{"formula": "AsGePZn", "sg": "Pmc2_1", "xc": "HSE06 hybrid DFT", "formation energy from the elements [eV/atom]": -0.24}
{"formula": "BaFH4LiNa2", "sg": "I4/mcm", "xc": "r2SCAN+rVV10", "formation energy from the elements [eV/atom]": -1.02}
{"formula": "KO10Pb2Ta3", "sg": "P4/mmm", "xc": "r2SCAN meta-GGA", "formation energy from the elements [eV/atom]": -2.59}
{"formula": "RaBaZnN2", "sg": "C2/m", "xc": "r2SCAN+rVV10", "formation energy from the elements [eV/atom]": -0.36}
{"formula": "O4Ra2Sn", "sg": "I4/mmm", "xc": "HSE06 hybrid DFT", "formation energy from the elements [eV/atom]": -2.27}
{"formula": "BInO2", "sg": "R-3m", "xc": "r2SCAN meta-GGA", "formation energy from the elements [eV/atom]": -1.99}
{"formula": "CuSeS", "sg": "P213", "xc": "r2SCAN meta-GGA", "formation energy from the elements [eV/atom]": -0.14}
{"formula": "AgCl5Cs2Pd", "sg": "P4/mmm", "xc": "r2SCAN meta-GGA", "formation energy from the elements [eV/atom]": -1.44}
{"formula": "Cu3NaO2", "sg": "Ibam", "xc": "r2SCAN meta-GGA", "formation energy from the elements [eV/atom]": -0.77}
{"formula": "Ba3Cl8Pb", "sg": "Pm-3m", "xc": "r2SCAN+rVV10", "formation energy from the elements [eV/atom]": -2.61}
{"formula": "YTeCl", "sg": "Pmmn", "xc": "HSE06+D3", "formation energy from the elements [eV/atom]": -2.04}
{"formula": "MnPd2Zn", "sg": "I4/mmm", "xc": "r2SCAN meta-GGA", "formation energy from the elements [eV/atom]": -0.57}
{"formula": "BiGa2Se4", "sg": "P4/nnc", "xc": "r2SCAN+rVV10", "formation energy from the elements [eV/atom]": -0.63}
{"formula": "ZnAl", "sg": "P63/mmc", "xc": "r2SCAN meta-GGA", "formation energy from the elements [eV/atom]": 0.03}
{"formula": "Au2CdPd", "sg": "P4/mmm", "xc": "r2SCAN meta-GGA", "formation energy from the elements [eV/atom]": -0.30}
{"formula": "KLi2Cu3N2", "sg": "C2", "xc": "r2SCAN meta-GGA", "formation energy from the elements [eV/atom]": -0.15}
{"formula": "Au3Li", "sg": "I4/mmm", "xc": "DFT (PBEsol)", "formation energy from the elements [eV/atom]": -0.35}
{"formula": "AlAuLiSc", "sg": "F-43m", "xc": "r2SCAN meta-GGA", "formation energy from the elements [eV/atom]": -0.70}
{"formula": "AgBr2Cu", "sg": "P-4m2", "xc": "r2SCAN meta-GGA", "formation energy from the elements [eV/atom]": -0.37}
{"formula": "AgBiS3Sn", "sg": "Pmc2_1", "xc": "r2SCAN meta-GGA", "formation energy from the elements [eV/atom]": -0.33}
{"formula": "Se4TaTi", "sg": "P2/m", "xc": "optB86b-vdW", "formation energy from the elements [eV/atom]": -0.98}
{"formula": "CuGaZr6", "sg": "Pm-3", "xc": "r2SCAN meta-GGA", "formation energy from the elements [eV/atom]": -0.17}
{"formula": "Ag3Hg2O2Sc", "sg": "P-3m1", "xc": "r2SCAN meta-GGA", "formation energy from the elements [eV/atom]": -1.21}
{"formula": "Nb3O13ScSn4", "sg": "P1", "xc": "r2SCAN meta-GGA", "formation energy from the elements [eV/atom]": -2.43}
{"formula": "KLiO2Zn", "sg": "I-4m2", "xc": "r2SCAN+rVV10", "formation energy from the elements [eV/atom]": -1.72}
{"formula": "MoZn7", "sg": "Fm-3m", "xc": "r2SCAN meta-GGA", "formation energy from the elements [eV/atom]": -0.02}
{"formula": "Bi2LaPd", "sg": "P4/nmm", "xc": "r2SCAN meta-GGA", "formation energy from the elements [eV/atom]": -0.80}
{"formula": "B6CaH2N6", "sg": "P3", "xc": "r2SCAN+rVV10", "formation energy from the elements [eV/atom]": -1.16}
{"formula": "Br4CsCu", "sg": "P2_1/c", "xc": "r2SCAN+rVV10", "formation energy from the elements [eV/atom]": -0.88}
{"formula": "Ce2OsIr2Pd", "sg": "C2/m", "xc": "DFT (PBE)", "formation energy from the elements [eV/atom]": -0.56}
{"formula": "B2N2Na", "sg": "P2_1", "xc": "r2SCAN+rVV10", "formation energy from the elements [eV/atom]": -1.05}
{"formula": "In2O5Ti", "sg": "Imm2", "xc": "DFT (PBE)", "formation energy from the elements [eV/atom]": -2.07}